DFT results

DFT-r2SCAN predicts that Hf₀.₅Zr₀.₅O₂:Ca (Pca2₁, 3.12% cation-site substitution, 1.56% of O sites vacant for charge balance) (film orientation (001), -2% biaxial strain, Zr₁₆Hf₁₅CaO₆₃ simulation cell, one quasi-random structure) (remark: not checked against measurements) has a calculated band gap (counting any defect levels) of 4.09 eV.
HSE06 on r²SCAN+rVV10 geometries gives tetragonal (P42/nmc) HfO2 with Y on 6.25% of the cation sites and compensating vacancies on 1.56% of the O sites (clamped to the polar phase's (001) plane at -2% biaxial strain, in its own lowest orientation, one quasi-random Hf30Y2O63 cell) (remark: not checked against measurements) a calculated band gap (counting any defect levels) of 6.01 eV.
DFT (LDA) predicts that charge-compensated Gd/Ge co-doped polar orthorhombic ZrO₂ (Pca2_1) with Gd on 6.25% and Ge on 3.12% of cation sites and vacancies on 1.56% of O sites (σ = 0, single SQS configuration, Zr₂₉Gd₂GeO₆₃) (remark: not checked against measurements; 4f levels left out) has a calculated band gap (counting any defect levels) of 3.66 eV.
DD-PBE0 on r²SCAN+rVV10 geometries gives Hf-alloyed SrTiO₃ perovskite with 6 Hf on the Ti sublattice per 8 formula units (SG P21, 1 SQS cell, unstressed) (remark: not checked against measurements) a calculated band gap of 4.99 eV.
HSE06 on r²SCAN+rVV10 geometries predicts that a bilayer of WSSe (S-W-Se from the bottom) on WSSe (Se-W-S from the bottom) in AbA BaB stacking (stacking written from the bottom layer up, anion sites capitalized) (remark: not checked against measurements) has a calculated band gap of 1.71 eV.
r²SCAN+rVV10 gives a vdW bilayer of InSe with zero twist angle and AbbA BccB stacking (ε_biaxial = -4%, registry given bottom first, anions in caps) (remark: not checked against measurements) a calculated band gap of 2.23 eV.
DFT-r2SCAN predicts that zinc blende Ga0.75Sc0.25N with B on 4.17% of the cation sites (stress-free, one quasi-random Ga34Sc12B2N48 cell) (remark: the same calculation in HSE06 missed its lab check) has a calculated band gap (counting any defect levels) of 2.87 eV.
HSE06 on r²SCAN+rVV10 geometries predicts that Hf₀.₅Zr₀.₅O₂:Al (Pca2₁, 6.25% cation-site substitution, 1.56% of O sites vacant for charge balance) ((001) film with ε_xx = ε_yy = -3% in the film plane, one Hf₁₅Zr₁₅Al₂O₆₃ SQS supercell, all polar units switched together via the tetragonal phase) has a calculated band gap (at the transition state) of 5.27 eV.
DFT-r2SCAN gives h-BN-like GaN with 33.3% Sc substitution on the cation sublattice, layers constrained to be planar (σ = 0, single SQS configuration, Ga₃₂Sc₁₆N₄₈) (remark: the same calculation in HSE06 missed its lab check) a calculated band gap (counting any defect levels) of 2.10 eV.
HSE06 on r²SCAN+rVV10 geometries gives Sr-doped tetragonal (P42/nmc) ZrO₂ with Sr on 3.12% of cation sites and compensating vacancies on 1.56% of O sites (polar-phase (111) in-plane lattice, ε_∥ = -1%, this phase in its lowest-energy epitaxial orientation, single quasirandom Zr₃₁SrO₆₃ supercell) (remark: not checked against measurements) a calculated band gap (counting any defect levels) of 5.57 eV.
rev-vdW-DF2 with spin-orbit coupling predicts that a 6-layer stack of H-MoTe2 in AbA BcB CaC AbA BcB CaC stacking (sites lettered from the bottom, anions in capitals) (remark: not checked against measurements) has a calculated band gap of 0.60 eV.
DFT-PBEsol gives h-BN-like GaN with 16.7% B substitution on the cation sublattice, layers constrained to be planar (-3% biaxial strain relative to the wurtzite phase's (0001) plane, one Ga₄₀B₈N₄₈ SQS cell) (remark: the same calculation in HSE06 missed its lab check) a calculated band gap (counting any defect levels) of 1.90 eV.
HSE06 on r²SCAN+rVV10 geometries predicts that wz-Al₀.₈₃Sc₀.₁₇N with a cation-site Gd concentration of 12.5% (cell relaxed to zero stress, single Al₃₄Sc₈Gd₆N₄₈ SQS, lowest-energy polarization inversion path found with no imposed uniformity, 48 f.u.) (remark: 4f levels left out) has a calculated band gap (at the transition state) of 3.83 eV.
HSE06 on r²SCAN+rVV10 geometries gives polar Pca2₁ HfO₂ with cation-site fractions of 12.5% Al and 12.5% Ta (stress-free, one Hf₂₄Al₄Ta₄O₆₄ SQS, homogeneous ferroelectric reversal, oxygen shifting across the cation planes via the Pbcm phase) a calculated band gap (at the transition state) of 5.01 eV.
r²SCAN+rVV10 predicts that antiparallel bilayer PtS₂ with AbC AcB stacking (ε_biaxial = +4%, registry given bottom first, anions in caps) (remark: not checked against measurements) has a calculated band gap of 1.11 eV.
DFT (LDA) predicts that anatase TiO₂ co-doped with 1 Al and 1 Ta on Ti sites per 16 formula units (lowest-energy ordering found, stress-free Pmm2 structure) (remark: not checked against measurements) has a calculated band gap of 2.15 eV.
DD-PBE0 on r²SCAN+rVV10 geometries predicts that RP-phase Ca₃Zr₂O₇ ((001) film at +2% biaxial strain, space group Cmc21) (remark: not checked against measurements) has a calculated band gap of 6.10 eV.
HSE06 on r²SCAN+rVV10 geometries predicts that a parallel bilayer of WS2 in AbA BcB stacking (under a vertical pressure of 8 GPa, sites lettered from the bottom, anions in capitals) (remark: not checked against measurements) has a calculated band gap of 1.32 eV.
HSE06 on r²SCAN+rVV10 geometries gives B4 Al₀.₈₃Sc₀.₁₇N with 4.17% cation deficiency and 4.17% nitrogen deficiency in the form of charge-compensating vacancies (cell relaxed to zero stress, single Al₃₈Sc₈N₄₆ SQS, lowest-energy polarization inversion path found with no imposed uniformity, 48 f.u.) a calculated band gap (at the transition state) of 2.92 eV.
HSE06 on r²SCAN+rVV10 geometries gives wurtzite-structure GaN containing 16.7 at.% magnesium and 16.7 at.% zirconium relative to total cations (fully relaxed, one Ga₃₂Mg₈Zr₈N₄₈ SQS, uniform switching through the layered hexagonal (P6_3/mmc) structure) a calculated band gap (at the transition state) of 2.40 eV.
HSE06 on r²SCAN+rVV10 geometries gives the anatase polymorph of TiO₂ with substitution of 1 Ti by Sc and 1 O by F in every 8 formula units (lowest arrangement found, stress-free, space group Cmm2) (remark: not checked against measurements) a calculated band gap of 3.70 eV.
HSE06 on r²SCAN+rVV10 geometries predicts that h-BN-like Al₀.₇₅Sc₀.₂₅N with 8.33% Y substitution on the cation sublattice, layers constrained to be planar (-1% biaxial strain relative to the wurtzite phase's (0001) plane, one Al₃₂Sc₁₂Y₄N₄₈ SQS cell) (remark: this method missed its lab check) has a calculated band gap (counting any defect levels) of 2.59 eV.
DFT (LDA) gives Be-doped tetragonal (P42/nmc) HfO₂ with Be on 3.12% of cation sites and compensating vacancies on 1.56% of O sites (polar-phase (111) in-plane lattice, ε_∥ = +2%, this phase in its lowest-energy epitaxial orientation, single quasirandom Hf₃₁BeO₆₃ supercell) (remark: not checked against measurements; the tetragonal cell is distorted, and is tetragonal only on average) a calculated band gap (counting any defect levels) of 4.30 eV.
HSE06 on r²SCAN+rVV10 geometries predicts that polar orthorhombic (space group No. 29) HfO₂ with Y on 6.25% of cation sites, compensating V_O on 1.56% and uncompensated V_O on 1.56% of O sites (cell relaxed to zero stress, single Hf₃₀Y₂O₆₂ SQS, all units switched together via the tetragonal structure) has a calculated band gap (at the transition state) of 2.27 eV.
HSE06 on r²SCAN+rVV10 geometries predicts that monoclinic (P21/c) ZrO2 with Ba on 6.25% of the cation sites and compensating vacancies on 3.12% of the O sites (clamped to the polar phase's (001) plane at 0% biaxial strain, in its own lowest orientation, one quasi-random Zr30Ba2O62 cell) (remark: not checked against measurements) has a calculated band gap (counting any defect levels) of 5.32 eV.
HSE06 on r²SCAN+rVV10 geometries gives Ti-doped tetragonal ZrO₂ (P42/nmc) with 18.8% of the cation sites substituted (σ = 0, single SQS configuration, Zr₂₆Ti₆O₆₄) (remark: not checked against measurements; the tetragonal cell is distorted, and is tetragonal only on average) a calculated band gap (counting any defect levels) of 4.67 eV.
HSE06 on r²SCAN+rVV10 geometries gives Al:ZrO₂, tetragonal P42/nmc, 6.25% cation-site substitution with 1.56% compensating and 3.12% additional uncompensated O-site vacancies (σ = 0, single SQS configuration, Zr₃₀Al₂O₆₁) (remark: not checked against measurements) a calculated band gap (counting any defect levels) of 2.02 eV.
r²SCAN+rVV10 gives zinc blende ZnO with Li on 8.33% of the cation sites and Ga on 8.33% of the cation sites (stress-free, one quasi-random Zn40Li4Ga4O48 cell) (remark: the same calculation in HSE06 missed its lab check) a calculated band gap (counting any defect levels) of 1.19 eV.
DD-PBE0 on r²SCAN+rVV10 geometries gives Hf₃O₁₀Sr₄ in P2₁/c, #14 (remark: the Ruddlesden-Popper cell can't hold tilts that may lower it) a calculated band gap of 6.43 eV.
HSE06 on r²SCAN+rVV10 geometries predicts that anatase TiO₂ co-doped with 1 Be and 1 W on Ti sites per 8 formula units (most stable of the configurations tested, unstressed, P1 space group) (remark: not checked against measurements) has a calculated band gap of 3.70 eV.
DFT (LDA) gives HfO₂:Ca (Pca2₁, 6.25% cation-site substitution, 3.12% of O sites vacant for charge balance) (film orientation (111), -2% biaxial strain, Hf₃₀Ca₂O₆₂ simulation cell, one quasi-random structure) (remark: not checked against measurements) a calculated band gap (counting any defect levels) of 3.55 eV.
HSE06 on r²SCAN+rVV10 geometries gives the antipolar Pbca phase of HfO₂ with 6.25% of the cations replaced by Al, another 6.25% by Sc and 3.12% of the O atoms removed for charge compensation (σ = 0, single SQS configuration, Hf₂₈Al₂Sc₂O₆₂) (remark: not checked against measurements) a calculated band gap (counting any defect levels) of 5.48 eV.